formula, case, functional, remark, ¹⁷O nuclear quadrupole coupling e²Qq/h [MHz], spin-up minus spin-down electron count in the atom's Voronoi cell [electrons]
baddeleyite (ZrO2), "complex formed by a Nb-on-Zr substitution and a F-on-O substitution, charge 0, spin 1, on the O site with 3 Zr at a mean 2.09 Å, about C1 symmetry, nucleus: O with 3 Zr at 2.13 to 2.25 Å and 1 Nb at 2.20 Å, 2.2 Å from the atom with the most spin", r2SCAN on HSE06 geometries, -, -0.94, 0.062
monoclinic HfO2, "complex formed by a Sc-on-Hf substitution and a Lu-on-Hf substitution, charge -1, spin 1/2, about C1 symmetry, nucleus: O with 2 Hf at 2.00 to 2.09 Å and 1 Lu at 2.14 Å, 2.88 Å from the atom with the most spin", r2SCAN on HSE06 geometries, this charge is never the stable one, 1.13, 0.033